DFT results

Ir3CoGe4 in #6
functional: r2SCAN
D(E) averaged from about 0.4 eV below to about 0.4 eV above E_F: 0.566 states/eV per atom
highest Γ-point phonon frequency of the simulation cell: 275.6 cm^-1
enthalpy of mixing ΔH_mix from the Pnma end members CoGe and IrGe: 6.001 meV atom⁻¹

BiCo2Zr2Sb in #115, 1 + 1 superlattice
functional: PBEsol
directionally averaged hole effective mass (harmonic mean): 1.246 m0
Hill shear modulus: 77.51 GPa
Young's modulus E in the Hill approximation: 196.7 GPa
Poisson's ratio (Hill): 0.269
longitudinal sound velocity v_l (polycrystalline): 5.129 km/s
transverse wave speed c_T in a polycrystalline solid: 2.883 km/s

ZnCdGeS4 in #82
functional: PET-OMat-S+D3(BJ) (machine-learned potential)
bulk elastic modulus: 43 GPa

Ga3InP2Sb2 in #5
functional: HSE06
mean separation ⟨d⟩ between indium and its 4 closest neighbors: 2.669 Å
mean separation ⟨d⟩ between gallium and its 4 closest neighbors: 2.523 Å

CuSrAs in #187
functional: LDA
D(E) averaged from about 0.4 eV below to about 0.4 eV above E_F: 0.240 states/eV per atom

Sc2N in #166
functional: LDA
D(E) averaged from about 0.2 eV below to about 0.2 eV above E_F: 0.898 states/eV per atom

In3SbTe2 in Immm, at 0.5 GPa
functional: r2SCAN
cell length a: 4.358 Å
lattice constant b: 6.125 Å
c lattice constant: 13.08 Å
calculated density: 6.864 g/cm3
mean nearest-neighbor separation: 3.037 Å
shortest center-to-vertex distance in the In coordination polyhedron: 3.008 Å

Ag6AsPS8 in #6
functional: HSE06
mean separation ⟨d⟩ between phosphorus and its 4 closest neighbors: 2.058 Å
mean separation ⟨d⟩ between arsenic and its 4 closest neighbors: 2.184 Å